DFT results

Nb2 S8 Ta1 W1 [P-6m2, No. 187], point defect Se_S (site 3 of 4), 1 in 32
functional: r²SCAN+D3(BJ)
remark: doubtful: the cells may differ in a second way, such as a distortion that only some of them made, so their differences needn't come from the stated change
substitutional energy: 0.44 eV

BaMnGa3 [P4/mmm], Al substituting for Ga, 1 in 18
functional: r2SCAN
substitutional energy: 0.39 eV